First-principles data

Formula	Symmetry	Case	Theory	Result
Ba2 Mn1 S3	Pnma	-	r²SCAN	density 4.31 g/cc; formation energy ΔEcp relative to the most competing phases -10 meV/atom; cohesive energy 4.71 eV/atom
Zr3HgO	Pm-3m	(221) surface	r2SCAN+rVV10	E_surf 1.84 J/m2